Calculated properties

Crystal	Case	Method	Remark	Result
amorphous SiO2 with 4.1 OH per nm²	reaction O-H* + AlCl3 → O-AlCl2* + HCl (first ligand exchange), 1.45 nm² cell	r²SCAN+rVV10	one patch of a glass that a learned potential made	Al-O internuclear distance across the new bond in the optimized product structure 1.74 Å
the aqueous equilibrium [MoO3(C2H4NO2)(H2O)]⁻ ⇌ [MoO3(C2H4NO2)(OH)]²⁻ + H⁺	ligand, in any protonation state: glycinate	r²SCAN-D4/SMD//B3LYP-D4 with 12 explicit outer waters	the same calculation in ωB97M-V/SMD missed its lab check; the method's mean absolute error on like measurements is 2.6 log units	dissociation constant (pKa, 25 °C) 11.6
t-Hf₀.₅Zr₀.₅O₂ (110) slab in vacuum (P42/nmc, 2 cation layers)	indexed on a 3.6 × 3.6 × 5.2 Å cell, Hf and Zr in alternate planes, in-plane lattice relaxed, with areas as cut, bare, held to its symmetry	LDA on r²SCAN+rVV10 geometries	not checked against measurements; the film left that phase as it relaxed, and what it became depends on the search	surface excess energy per unit area relative to the parent crystal, averaged over both sides 2.869 J m-2; excess energy over the monoclinic bulk crystal (space group P21/c) 2432.5 meV per cation; absolute value of the vacuum-level discontinuity across the film 0.01 eV
an O vacancy with added 2 H near the interface of amorphous HfO2 on amorphous InGaZn4O7	0.9 Å into the amorphous InGaZn4O7 from interface 2	r2SCAN meta-GGA	one site in one model; a metastable level in HSE06; the glass itself may hold the carrier; a nearby site is lower; a lower state of another sort isn't counted; the same calculation in HSE06 missed its lab check	Et − Ev (+1/0), a-InGaZn₄O₇ 0.75 eV
gas-phase reaction Si(NMe2)4 + H2O → Si(NMe2)3(OH) + HNMe2	-	PBE0-D3(BJ)	-	absolute wavenumber of the transition state's imaginary normal mode 628 cm-1; TS O-H bond distance (cleaving bond) 1.290 Å; TS Si-N bond distance (cleaving bond) 1.900 Å; N···H separation in the TS structure for the nascent bond 1.178 Å; Si···O separation in the TS structure for the nascent bond 2.148 Å
OH-terminated amorphous Ta₂O₅ (4.7 groups/nm²) with Mo(CO)₅* from Mo(CO)₆ adsorption (CO given off as the byproduct)	reaction Mo(CO)5* + H2 → Mo(CO)5(H2) (which leaves the surface), 10 Pa gas pressure, 1.27 nm² cell	transition-state theory on rev-vdW-DF2//r²SCAN+rVV10	not checked against measurements; one patch of a glass that a learned potential made; the slab has a lower form	Arrhenius activation energy of the reaction from the adsorbed state at 250 °C 0.71 eV; log10 of the forward rate constant from the adsorbed state (s⁻¹) at 250 °C 5.9; log10 kr (reverse reaction, kr in s⁻¹) at 250 °C 9.9; log10 of the probability of reaction per gas-surface collision at 250 °C -6.7
amorphous In-Zn-O with In:Zn = 1:3	O atom (bonded to 3 In; to 4 In without the defect; 2.87 Å from the defect) at an O vacancy (charge 0; the missing O was bonded to 2 In and 2 Zn; nearest metals Zn at 1.6 Å, In at 2.0 Å, Zn at 2.2 Å, In at 2.6 Å and Zn at 2.7 Å)	r2SCAN meta-GGA	such values missed their lab check; a learned potential made the glass; it may ionize in a larger cell	electric quadrupole coupling constant C_Q of the O-17 nucleus 4.40 MHz; asymmetry parameter of the nuclear quadrupole interaction 0.85
near-interface hydrogen interstitial in a-Al₂O₃/bixbyite-In₂O₃(001)	7.3 Å into the bixbyite In2O3 from interface 1, bonded to 1 O at charge +1, bonded to 2 In at charge -1	HSE06 hybrid DFT	one site in one model; one charge is only metastable; its depth differs with its charge; this method missed its lab check	Et − Ev (+1/-1), a-Al₂O₃ 3.93 eV; conduction band minimum of amorphous Al₂O₃ minus the (+1/-1) charge transition level 1.51 eV
gas-phase ion-pair formation e⁻ + TaCl4(OMe) → TaCl4⁻ + OCH3⁺ (rearranged) + e⁻	-	PBE0-D3(BJ)//ωB97X-D3(BJ)	not checked against measurements; a ground state's spin is unsure	thermodynamic threshold energy at 0 K 9.49 eV
SiOₓ glass (x = 1.75, simulated as Si₄₀O₇₀)	reaction Si-O + H2O → Si-OH + H-O of one molecule with one Si-O bond, at one 1.64 Å bond picked for a low transition state and for a low product, with the attacked Si bonded to 3 O and 1 Si, and the leaving O to 2 Si at an angle of 139° to the bond	rev-vdW-DF2 on r²SCAN+rVV10 geometries	the same calculation in r2SCAN+rVV10 missed its lab check on reaction energies; the glass is a bond-switching model	ΔE_rxn (vs. free molecule + empty glass, negative = favourable) -0.49 eV
4H-SiC	Au_Si, lowest-energy configuration for each charge state	r2SCAN meta-GGA	not checked against measurements	relaxation volume in charge state 0 9.0 Å^3; strain derivative of the formation energy in charge state 0 under tensile biaxial strain in the (001) plane -227 meV/%; strain coefficient of the formation energy for uniaxial stress along [100], tension positive, charge state q = 0 -91 meV/%
A-La₂O₃	V_La-V_O associate, lowest-energy configuration for each charge state	DD-r²SCAN	not checked against measurements	ΔV_rel (q = -2, EF = EV) 7.3 Å^3; relaxation volume at charge -2, Fermi level at the bottom of the conduction band 6.3 Å^3